Calculated properties

With PBEsol, we obtain for MnPt2Co3 in C2/m, monoclinic (uniaxial strain ∥ [010]: +1.5%) a maximum distance from Mn to its first-shell neighbors of 2.634 Å and an average lateral strain of -0.534 %.
With r²SCAN, we obtain for NaAgMnTe2 in Cm, monoclinic (at a pressure of 1.5 GPa) a maximum distance from Mn to its first-shell neighbors of 3.116 Å and a volume change of -4.570 %.
Calculations on Fe2CoMn3 in P2/m, monoclinic (at a pressure of 12 GPa) with PBEsol yield a maximum distance from Mn to its first-shell neighbors of 2.414 Å and a volume change of -3.868 %.
With PBEsol, we obtain for MnFe3Al2 in Cmmm, orthorhombic (at a pressure of 2 GPa) a maximum distance from Mn to its first-shell neighbors of 2.436 Å and a volume change of -0.943 %.
With PBEsol, we obtain for MnFe2 in Fmmm, orthorhombic (biaxial ε∥ = +0.8%, (001) plane) a maximum distance from Mn to its first-shell neighbors of 2.414 Å and an out-of-plane strain ε⊥ for the (001) orientation of -0.572 %.
Calculations on MnO2 in Pnnm (+1% biaxial strain in the (001) plane) with PBEsol yield a maximum distance from Mn to its first-shell neighbors of 1.894 Å and an out-of-plane strain ε⊥ for the (001) orientation of -0.700 %.
With PBEsol, we obtain for ordered MnAl1.5Ga1.5 in C222, orthorhombic (biaxial ε∥ = -2.4%, (001) plane) a maximum distance from Mn to its first-shell neighbors of 2.697 Å and an out-of-plane strain ε⊥ for the (001) orientation of 1.687 %.
Calculations on MnCo4Ga3 in Pmmm (+1.6% biaxial strain in the (100) plane) with PBEsol yield a maximum distance from Mn to its first-shell neighbors of 2.839 Å and an out-of-plane strain ε⊥ for the (100) orientation of -2.090 %.
With r²SCAN, we obtain for CuMnO2 in P-1, triclinic (biaxial ε∥ = -1%, (001) plane) a maximum distance from Mn to its first-shell neighbors of 1.932 Å and an out-of-plane strain ε⊥ for the (001) orientation of 0.524 %.
Calculations on TaMnIr2 in Pmmm, orthorhombic (biaxial ε∥ = -0.75%, (001) plane) with PBEsol (remark: not the ground state) yield a maximum distance from Mn to its first-shell neighbors of 2.748 Å and an out-of-plane strain ε⊥ for the (001) orientation of 0.849 %.
With r2SCAN+rVV10, we obtain for TiMnTe4 in C2/m (-0.8% biaxial strain in the (100) plane) a maximum distance from Mn to its first-shell neighbors of 2.742 Å and an out-of-plane strain ε⊥ for the (100) orientation of 1.106 %.
With PBEsol, we obtain for CrB-type MnB (biaxial ε∥ = +1.6%, (010) plane) a maximum distance from Mn to its first-shell neighbors of 2.170 Å and an out-of-plane strain ε⊥ for the (010) orientation of -0.889 %.